Simulation summary

β-Si3N4(0001) with 6.0 NH2 and 6.0 NH per nm², after 4.0 exchanges per nm² of NH2 for F, one impact of a neutral 25 eV Ar atom, incident along the normal, on a line that passes 1.43 Å from F 0.2 Å below the top and 1.64 Å from H 0.8 Å below the top, slab at 0 K by r2SCAN molecular dynamics (remark: one trajectory, not a mean) → greatest recoil energy of any of the slab's N atoms 4.15 eV, greatest recoil energy of any of the slab's H atoms 1.09 eV, greatest recoil energy of any of the slab's F atoms 4.27 eV